Simulation summary

formula	functional	remark	insulator density [g/cm³]	insulator's optical permittivity
4H-SiC with a B0.5Si0.5O0.7N0.7 overlayer	DFT-r2SCAN	a learned potential made the glass	2.178	2.746
4H-SiC with a Zn0.7Y0.3O0.7N0.3 overlayer	DFT-r2SCAN	a learned potential made the glass	5.123	4.729
1L-MoSe2 with a Zr0.9Ti0.1O2 overlayer	DFT-r2SCAN	a learned potential made the glass; this method failed its lab check	5.157	4.598
GaN with a Be2In2O5 overlayer	DFT-r2SCAN	a learned potential made the glass	5.186	3.635
GaN with a La0.7Ta0.3O1.54N0.17 overlayer	DFT-r2SCAN	a learned potential made the glass	6.700	4.281
1L-MoS2 with an Al0.6La0.4O1.5 overlayer	DFT-r2SCAN	a learned potential made the glass; this method failed its lab check	4.469	3.275
4H-SiC with a La0.6Mg0.4O1.3 overlayer	DFT-r2SCAN	a learned potential made the glass	5.202	3.801
3C-SiC with a SiO0.44N1.04 overlayer	DFT-r2SCAN	a learned potential made the glass; this method failed its lab check	2.609	3.225
amorphous Al2Mg2O5 on Si3Ge	DFT-r2SCAN	a learned potential made the glass; this method failed its lab check	2.834	2.681
amorphous AlHoO3 on monolayer MoSe2	DFT-r2SCAN	a learned potential made the glass; this method failed its lab check	6.046	3.225
GaAs with a Ta0.9Al0.1O2.4 overlayer	DFT-r2SCAN	a learned potential made the glass; this method failed its lab check	6.533	3.785
SiGe3 with a Ti0.8Nb0.2O2.1 overlayer	DFT-r2SCAN	a learned potential made the glass; this method failed its lab check	3.519	4.627
amorphous Ga0.8Sc0.2O1.5 on 4H-SiC	DFT-r2SCAN	a learned potential made the glass	4.606	3.448
amorphous Si1O0.8N0.8 on InGaP2	DFT-r2SCAN	a learned potential made the glass; this method failed its lab check	2.489	2.884
Si with a Zn0.6Hf0.4O1.4 overlayer	DFT-r2SCAN	a learned potential made the glass; this method failed its lab check	7.384	4.039
4H-SiC with a Ge0.8B0.2O1.9 overlayer	DFT-r2SCAN	a learned potential made the glass	3.270	2.429
Si with a Mg0.7Y0.3O1.15 overlayer	DFT-r2SCAN	a learned potential made the glass; this method failed its lab check	3.701	3.216
1L-MoSe2 with a Si0.6Al0.4O1.8 overlayer	DFT-r2SCAN	a learned potential made the glass; this method failed its lab check	2.327	2.228
GaN with a CaSiO3 overlayer	DFT-r2SCAN	a learned potential made the glass	2.652	2.563
4H-SiC with a Ta0.6Ti0.4O1.97N0.22 overlayer	DFT-r2SCAN	a learned potential made the glass	5.887	4.586
amorphous Nd0.6Ti0.4O1.7 on GaN	DFT-r2SCAN	a learned potential made the glass	5.634	4.263
GaN with an In0.7Ga0.3O1.5 overlayer	DFT-r2SCAN	a learned potential made the glass	6.183	4.175
amorphous Y0.6Ti0.4O1.7 on GaN	DFT-r2SCAN	a learned potential made the glass	4.413	4.083
GaN with a Ba0.5Si0.5O1.29N0.14 overlayer	DFT-r2SCAN	a learned potential made the glass	4.087	2.817
GaN with a Sn0.9Mg0.1O1.9 overlayer	DFT-r2SCAN	a learned potential made the glass	5.898	3.928
4H-SiC with a Ca0.8Ti0.2O1.2 overlayer	DFT-r2SCAN	a learned potential made the glass	2.929	3.283
4H-SiC with a Be0.8Ca0.2O overlayer	DFT-r2SCAN	a learned potential made the glass	2.581	2.789
GaN with a Ga0.6Sc0.4O1.5 overlayer	DFT-r2SCAN	a learned potential made the glass	4.433	3.640
4H-SiC with an Al2Ge2O7 overlayer	DFT-r2SCAN	a learned potential made the glass	3.195	2.501
GaAs with a La0.7B0.3O1.5 overlayer	DFT-r2SCAN	a learned potential made the glass; this method failed its lab check	5.440	3.713
Si with a Ga0.7Ba0.3O1.35 overlayer	DFT-r2SCAN	a learned potential made the glass; this method failed its lab check	4.958	3.205
amorphous Mg0.7Nb0.3O1.24N0.14 on GaN	DFT-r2SCAN	a learned potential made the glass	3.765	3.738